First-principles data

According to transition-state theory on optB88-vdW//r²SCAN+rVV10, bis(ethylcyclopentadienyl)ruthenium adsorbed on OH-covered m-HfO2(-111) (terminal hydroxyls: 2.3 nm⁻², bridging hydroxyls: 2.3 nm⁻²) (1.31 nm² cell) (remark: not checked against measurements) has an activation energy of non-dissociative desorption at 250 °C (Arrhenius) of 1.06 eV, a log10(k_des/s⁻¹) for molecular desorption at 150 °C of 5.2, a log10(k_des/s⁻¹) for molecular desorption at 250 °C of 7.6, a log10(k_des/s⁻¹) for molecular desorption at 350 °C of 9.2 and a log10(k_des/s⁻¹) for molecular desorption at 450 °C of 10.4.
At the transition-state theory on rev-vdW-DF2//r²SCAN+rVV10 level, bis(ethylcyclopentadienyl)ruthenium adsorbed on a full inhibitor layer of p-toluidine (bound by toluidine → C7H8N* + ½ H2; 1.9 per nm²) on clean (0001) facet of Ru (1.57 nm² cell) (remark: not checked against measurements; with estimated vibrations) shows an activation energy of non-dissociative desorption at 250 °C (Arrhenius) of 0.64 eV, a log10(k_des/s⁻¹) for molecular desorption at 150 °C of 10.6, a log10(k_des/s⁻¹) for molecular desorption at 250 °C of 12.1 and a log10(k_des/s⁻¹) for molecular desorption at 350 °C of 13.1.
According to transition-state theory on r²SCAN+rVV10, W(CO)6 adsorbed on a full inhibitor layer of (dimethylamino)trimethylsilane (bound by SiMe3(NMe2) → SiC5H14N* + ½ H2; 2.0 per nm²) on clean (110) facet of W (1.48 nm² cell) (remark: not checked against measurements; with estimated vibrations) has an activation energy of non-dissociative desorption at 250 °C (Arrhenius) of 0.36 eV, a log10 of the pre-exponential for desorption of the adsorbed molecule without reaction, in s⁻¹, at 250 °C of 16.5, a log10(k_des/s⁻¹) for molecular desorption at 150 °C of 12.2 and a log10(k_des/s⁻¹) for molecular desorption at 250 °C of 13.0.